Calculated properties

r²SCAN gives vanadium substituting for Nb in Li$_2$NbO$_3$ [C2/m, monoclinic] (on 1 of 6 sublattice sites) a substitutional energy of -0.19 eV. SevenNet-0 (machine-learned potential) predicts that a neutral Ni antisite on the Cu site in ZrNi$_4$Cu [F-43m, cubic] (24-atom host supercell, chemical potentials taken from the elemental phases) has an E$_{form}$ of 0.14 eV.